Simulation summary

[DFT (r2SCAN)] P substituting for Mo at the coincidence interface of tetragonal MoSi2(110) with N-terminated WC-type TaN(0001), most stable site, one solute atom per 0.71 nm², matched at 4:9 surface cells, rotated by 0.1°, TaN strained by 2.8% and 2.5% (remark: an idealized interface, with no sites tried inside the TaN): d_min(P-N) at the P solute = 1.66 Å, d_min(P-Si) at the P solute = 2.27 Å, Bader partial charge of the P impurity atom = -0.04 e, Voronoi volume of the P solute = 13.4 Å³